Calculations on simple cubic antimony with DFT-LDA yield a density of states within about 0.2 eV of the Fermi level of 0.466 states/eV per atom and a mean Fermi velocity of 16.13 10⁵ m/s.

With GGA-PBEsol, we obtain for InGaNSb (space group P3m1, #156) (+1% biaxial strain in the (0001) plane) a density of states within about 0.2 eV of the Fermi level of 0.201 states/eV per atom, an energy relative to the unstrained cell of 1.638 meV/atom and a mean in-plane stress, positive in tension of 1.317 GPa.

Calculations on A15 Cr3Pt (started as P42/mmc) with revTPSS yield a density of states within about 0.2 eV of the Fermi level of 1.459 states/eV per atom and an energy relative to the P63/mmc structure of -9.23 meV/atom.

With GGA-PBEsol, we obtain for TiNbRh4 (space group F-43m) (on the lattice of TiNbCo4) (remark: doubtful) a density of states within about 0.2 eV of the Fermi level of 1.069 states/eV per atom.

Calculations on Ni3PdInBi (space group P3m1) with LAK yield a density of states within about 0.2 eV of the Fermi level of 0.563 states/eV per atom.

With r2SCAN meta-GGA, we obtain for W3Mn (space group R-3m, #166) a density of states within about 0.2 eV of the Fermi level of 0.751 states/eV per atom, a mean Fermi velocity of 4.176 10⁵ m/s, a spin polarisation near the Fermi level of 40.82 % and a largest spin moment on one atom of 2.582 μB.

Calculations on PbGe9 (space group Imm2) with GGA-PBEsol yield a density of states within about 0.2 eV of the Fermi level of 0.080 states/eV per atom.

Calculations on InAlB2As4 (space group R3m) with vdW-DF-cx yield a density of states within about 0.2 eV of the Fermi level of 0.073 states/eV per atom.